DFT results

According to GLLB-SC, ScGaO3 (R32) has a calculated energy gap of 6.27 eV.
At the PBE level, a sheet of HfZrSe4 (+3% biaxial strain in its plane) shows a valence band maximum below the vacuum level of 5.75 eV.
According to PBE, Sr3HfRuO7 (I4mm) has a cell parameter a of 4.052 angstrom, a cell parameter along the c axis of 20.80 angstrom, a crystal density of 6.363 g cm⁻³ and a mean nearest-neighbour (NN) spacing of 2.160 angstrom.
At the HSE06 level, Ca2Bi2Te5 (P-3m1) shows a calculated energy gap of 0.00 eV.